Task: estimate the r²SCAN result for a Ga atom (bonded to 4 O; 3.81 Å from the defect) at an O vacancy holding one H (charge -1; as H on metal; the missing O was bonded to 1 Ga and 2 Zn; nearest metals Ga at 1.8 Å, Zn at 2.0 Å, Zn at 2.7 Å, Ga at 3.0 Å and Ga at 3.3 Å) in amorphous phase of InGaZnO4 (3 K/ps quench) (remark: such values missed their lab check; a learned potential made the glass; metals trap two of the electrons, and in HSE06 such forms are almost never as stable as charge +1; includes a lasting rearrangement of the glass).
Answer: ⁷¹Ga quadrupolar coupling constant C_Q 19.4 MHz and quadrupolar asymmetry parameter η_Q 0.48